Calculated properties

reaction Ir(EtCp)(chd)* → Ir(cyclo[CH2CHCHCHCHCH])(EtCp)* + H* on Ir(111) precovered with 3.7 NH per nm², 1.61 nm² cell, chd: 1,3-cyclohexadiene; harmonic transition-state theory on optB88-vdW//rev-vdW-DF2 (remark: the same calculation in rev-vdW-DF2 missed its lab check on clean surfaces' barriers; the layer has a lower arrangement that the search missed; the search may have missed a lower arrangement of the layer; may be too fast, as any rise to the separated fragments isn't counted); log10 of the forward rate constant in s⁻¹ (200 °C): 3.3; log10 of the forward rate constant in s⁻¹ (300 °C): 5.0; log10 of the forward rate constant in s⁻¹ (400 °C): 6.2
amorphous In-Ga-O with In:Ga = 1:5, Ga atom (bonded to 5 O; 3.89 Å from the defect) at interstitial H (charge -1; as H on metal; nearest metals In at 1.8 Å, In at 2.0 Å, Ga at 2.8 Å, Ga at 2.8 Å and In at 3.2 Å); r²SCAN (remark: such values missed their lab check; a learned potential made the glass; usually not the lowest form at this charge; includes a lasting rearrangement of the glass); quadrupole coupling C_Q of ⁷¹Ga: 24.4 MHz; field-gradient asymmetry η: 0.41
aluminium antimonide in F-43m, No. 216, gold substitutional on aluminum (Au(Al)); r2SCAN+rVV10 (remark: the spin is unsure); unpaired electrons (charge 0): 2; unpaired electrons (charge -1): 1; unpaired electrons (charge -2): 0.0; local moment on the Au atom (charge 0, in its PAW sphere): 0.22 μB; local moment on the Au atom (charge -1, in its PAW sphere): 0.12 μB
Ni in place of one N atom in the top plane of the N-terminated ε-TaN(10-11) surface; rev-vdW-DF2; height of Ni above the clean surface's top atoms: 0.71 Å; displacement of Ni from the lattice site: 0.74 Å; distance from Ni to the nearest Ta: 2.43 Å; distance from Ni to the nearest N: 2.93 Å; Bader charge of Ni: -0.68 e; largest displacement of a host atom: 0.07 Å
pristine Si(100) in the p(2×2) buckled-dimer reconstruction after an uptake of 1.7 H atoms nm⁻², recoil ejection of H from the surface, kick along the outward normal to the H atom, which has 1 H-Si bond to the surface and is outermost, 1.18 nm² cell at 0 K; r2SCAN molecular dynamics (remark: this method missed its lab check on differences between elements' cohesive energies; from the kinematics of one elastic head-on hit from behind, so not a sputtering threshold); minimum He ion energy to give the threshold recoil: 5.59 eV; minimum Ne ion energy to give the threshold recoil: 19.8 eV; minimum Ar ion energy to give the threshold recoil: 37.4 eV; minimum Kr ion energy to give the threshold recoil: 76.5 eV; minimum Xe ion energy to give the threshold recoil: 119 eV; minimum electron energy to give the threshold recoil: 1.65 keV
alpha-aluminum(III) oxide, yttrium–yttrium defect pair (Y(Al)–Y(Al)), in its lowest form at each charge; HSE06 (remark: the supercell may bias an open shell's anisotropy; not checked against measurements); transition level above the valence band top at a hydrostatic volume change of -1.5% (0/-1): 7.963 eV; transition level above the valence band top at a hydrostatic volume change of +1.5% (0/-1): 7.799 eV; transition level above the valence band top at -2% biaxial strain in the (001) plane (0/-1): 7.851 eV; transition level above the valence band top at -1% strain under uniaxial stress along [100] in the most favourable orientation (0/-1): 7.825 eV; transition level above the valence band top at +1% strain under uniaxial stress along [100] in the most favourable orientation (0/-1): 7.799 eV
SiClF2* ⟶ SiF2* + Cl* on the Si-terminated ZrSi2(021) surface (c < a < b); rev-vdW-DF2 (remark: this method missed its lab check); activation barrier from the adsorbed reactant: 0.52 eV
Ru2Al3 in I4/mmm, Os2Al3-type structure, in tension along [110], other stresses relaxed; r²SCAN (remark: not checked against measurements; in r2SCAN an instability sets in before the peak); engineering tensile strain at the peak stress: 25 %